Computed values

Ta at the Σ9 (111)/(-1-15)[1-10] asymmetric tilt grain boundary in fcc Cu (substituting for Cu 3.4 Å from the boundary plane, one solute atom per 1.00 nm²) was studied in r2SCAN meta-GGA (remark: this method missed its lab check), where its E_seg relative to a substitutional site in bulk Cu (negative if bound) equals -0.20 eV.